## niobium indium carbide [R3m]
r2SCAN results
shear modulus: 107 GPa
Young's modulus: 265 GPa
Poisson ratio: 0.24
density: 8.23 g/cm³
hydrostatic bulk modulus: 169 GPa
universal anisotropy index: 0.12
measured: Nb2InC (P63/mmc): density = 8.3 g/cm³ (theoretical density from lattice parameters)

## Y6ZrO12 [R-3]
r2SCAN results
shear modulus: 73.9 GPa
Young's modulus: 192 GPa
Poisson ratio: 0.30
density: 5.17 g/cm³
hydrostatic bulk modulus: 159 GPa
universal anisotropy index: 0.03

## RuCo₅Sc₆ [Immm]
r2SCAN results
shear modulus: 67.8 GPa
Young's modulus: 167 GPa
Poisson ratio: 0.23
density: 5.89 g/cm³
hydrostatic bulk modulus: 105 GPa
universal anisotropy index: 0.09

## Co₅Zr₄Sc [P4/mmm]
r2SCAN results
shear modulus: 69.2 GPa
Young's modulus: 175 GPa
Poisson ratio: 0.27
density: 7.14 g/cm³
hydrostatic bulk modulus: 125 GPa
universal anisotropy index: 0.01

## Au₂Pd₂V [I4/mmm]
r2SCAN results
shear modulus: 42.9 GPa
Young's modulus: 118 GPa
Poisson ratio: 0.38
density: 13.8 g/cm³
hydrostatic bulk modulus: 161 GPa
universal anisotropy index: 1.1

## SnPtNd [Pnma]
r2SCAN results
shear modulus: 45.3 GPa
Young's modulus: 119 GPa
Poisson ratio: 0.32
density: 10.9 g/cm³
hydrostatic bulk modulus: 108 GPa
universal anisotropy index: 0.29

## La6AgTe5 [C2/m]
r2SCAN+rVV10 results
shear modulus: 26.0 GPa
Young's modulus: 67.8 GPa
Poisson ratio: 0.31
density: 6.56 g/cm³
hydrostatic bulk modulus: 58.3 GPa
universal anisotropy index: 2.9

## Pt₃RhNi₂ [P4/mmm]
r2SCAN results
shear modulus: 110 GPa
Young's modulus: 286 GPa
Poisson ratio: 0.30
density: 16.3 g/cm³
hydrostatic bulk modulus: 242 GPa
universal anisotropy index: 0.43

## Ag2MgGaS4 [I-4]
r2SCAN results
shear modulus: 12.2 GPa
Young's modulus: 34.4 GPa
Poisson ratio: 0.41
density: 4.09 g/cm³
hydrostatic bulk modulus: 62.5 GPa
universal anisotropy index: 1.7

## AlY₂CaN [P4/mmm]
r2SCAN results
shear modulus: 65.4 GPa
Young's modulus: 155 GPa
Poisson ratio: 0.18
density: 3.89 g/cm³
hydrostatic bulk modulus: 80.6 GPa
universal anisotropy index: 0.06

## Sc5MgZn4 [P4/mmm]
r2SCAN results
shear modulus: 39.0 GPa
Young's modulus: 99.1 GPa
Poisson ratio: 0.27
density: 4.36 g/cm³
hydrostatic bulk modulus: 70.8 GPa
universal anisotropy index: 3.1

## Pt₂Rh₅Ru [I4/mmm]
r2SCAN results
shear modulus: 149 GPa
Young's modulus: 380 GPa
Poisson ratio: 0.28
density: 14.8 g/cm³
hydrostatic bulk modulus: 285 GPa
universal anisotropy index: 0.23

## Zr2AlSi [P21/m]
r2SCAN results
shear modulus: 80.0 GPa
Young's modulus: 199 GPa
Poisson ratio: 0.24
density: 5.24 g/cm³
hydrostatic bulk modulus: 128 GPa
universal anisotropy index: 0.86

## In₅Rh₂ [C2/m]
r2SCAN results
shear modulus: 33.5 GPa
Young's modulus: 89.9 GPa
Poisson ratio: 0.34
density: 9.10 g/cm³
hydrostatic bulk modulus: 94.5 GPa
universal anisotropy index: 1.9

## GaCu₂Pt₃ [Cmmm]
r2SCAN results
shear modulus: 65.2 GPa
Young's modulus: 177 GPa
Poisson ratio: 0.36
density: 15.7 g/cm³
hydrostatic bulk modulus: 210 GPa
universal anisotropy index: 1.1

## AgCu₃Ca₄ [Pmm2]
r2SCAN results
shear modulus: 19.1 GPa
Young's modulus: 49.4 GPa
Poisson ratio: 0.29
density: 3.89 g/cm³
hydrostatic bulk modulus: 39.5 GPa
universal anisotropy index: 0.31

## Hf2Rh4Pd2B [I4/mmm]
r2SCAN results
shear modulus: 91.2 GPa
Young's modulus: 241 GPa
Poisson ratio: 0.32
density: 12.7 g/cm³
hydrostatic bulk modulus: 228 GPa
universal anisotropy index: 0.16

## YNi6Ga4 [P-6m2]
r2SCAN results
shear modulus: 46.2 GPa
Young's modulus: 126 GPa
Poisson ratio: 0.36
density: 8.04 g/cm³
hydrostatic bulk modulus: 152 GPa
universal anisotropy index: 0.27

## Ba2LaMoO6 [P21/c]
r2SCAN+U results
shear modulus: 41.1 GPa
Young's modulus: 111 GPa
Poisson ratio: 0.35
density: 6.29 g/cm³
hydrostatic bulk modulus: 127 GPa
universal anisotropy index: 0.70

## AlZn₆Ti [Cmmm]
r2SCAN results
shear modulus: 47.0 GPa
Young's modulus: 121 GPa
Poisson ratio: 0.29
density: 6.58 g/cm³
hydrostatic bulk modulus: 94.9 GPa
universal anisotropy index: 1.6

## C₁₁H₁₆O₃ [C222₁]
r2SCAN+rVV10 results
shear modulus: 8.4 GPa
Young's modulus: 20.9 GPa
Poisson ratio: 0.25
density: 1.44 g/cm³
hydrostatic bulk modulus: 14.0 GPa
universal anisotropy index: 0.16

## Sc₄SbPTe₂ [P2/m]
r2SCAN results
shear modulus: 46.9 GPa
Young's modulus: 116 GPa
Poisson ratio: 0.24
density: 5.13 g/cm³
hydrostatic bulk modulus: 74.3 GPa
universal anisotropy index: 0.48

## GaRhCoV [F-43m]
r2SCAN results
shear modulus: 80.0 GPa
Young's modulus: 213 GPa
Poisson ratio: 0.33
density: 9.12 g/cm³
hydrostatic bulk modulus: 213 GPa
universal anisotropy index: 2.0

## PtCo₂Sc₆ [Immm]
r2SCAN results
shear modulus: 34.1 GPa
Young's modulus: 90.5 GPa
Poisson ratio: 0.33
density: 5.69 g/cm³
hydrostatic bulk modulus: 88.0 GPa
universal anisotropy index: 0.36